According to PET-MAD-S 1.6 (machine-learned potential), HfZr4 [Immm] (-1% equibiaxial strain in (010)) has a frequency of the lowest Γ-point optical mode (negative values denote imaginary frequencies) of 70.15 1/cm. At the DFT (PBEsol) level, Ba2SnMnO6 [Fm-3m] (remark: not the ground state) shows a frequency of the lowest Γ-point optical mode (negative values denote imaginary frequencies) of 109.0 1/cm. According to DFT (PBEsol), In3BN2P2 [P-4m2] (+1.5% biaxial strain in (001), no Poisson relaxation) has a frequency of the lowest Γ-point optical mode (negative values denote imaginary frequencies) of 69.18 1/cm. According to HSE06 hybrid DFT, Nb2IrPt5 [I4/mmm] (uniaxially strained by -3% along [100]) has a frequency of the lowest Γ-point optical mode (negative values denote imaginary frequencies) of 57.09 1/cm. According to rVV10, ZrSn2S4Se2 [Cm] has a frequency of the lowest Γ-point optical mode (negative values denote imaginary frequencies) of 38.33 1/cm. At the r2SCAN meta-GGA level, Ga4GeP2Se [I-42m] shows a frequency of the lowest Γ-point optical mode (negative values denote imaginary frequencies) of 87.80 1/cm. According to GAM, Li2TlSbO4 [I-42m] (constrained to the Li2TlAsO4 lattice) has a frequency of the lowest Γ-point optical mode (negative values denote imaginary frequencies) of 83.08 1/cm, a direction-averaged optical dielectric constant of 4.379, a polarization-averaged long-wavelength refractive index of 2.093 and a ne − no of -0.038. At the DFT (PBEsol) level, TiSnSe2Te2 [C2/m] shows a frequency of the lowest Γ-point optical mode (negative values denote imaginary frequencies) of 45.40 1/cm. At the DFT (PBEsol) level, CaRu2Zn2B [P4/mmm] shows a frequency of the lowest Γ-point optical mode (negative values denote imaginary frequencies) of 92.20 1/cm, a 300 K lattice-scattering resistivity in the basal plane of 46.06 uOhm cm, a c-axis electron-phonon resistivity at 300 K of 45.38 uOhm cm, a λep of 0.583 and an electron MFP at 300 K of 3.891 nm. According to PET-OMat-S (machine-learned potential), RhNiCu2 [Pmm2] has a frequency of the lowest Γ-point optical mode (negative values denote imaginary frequencies) of 118.0 1/cm. According to PET-OMat-S (machine-learned potential), Ti4MoIr3 [I4/mmm] has a frequency of the lowest Γ-point optical mode (negative values denote imaginary frequencies) of 106.6 1/cm. At the DFT (PBEsol) level, Ba3Sr3P3ICl2 [Cm] (-1.2% biaxial strain in the (001) plane) shows a frequency of the lowest Γ-point optical mode (negative values denote imaginary frequencies) of 58.99 1/cm.